DFT results

When Zr2WAg (P4/mmm) is calculated with PBEsol, the average DOS within approximately ±0.2 eV of the Fermi level is 0.884 states/eV per atom and the Fermi-surface average of v$_{F}$ is 3.788 10⁵ m/s.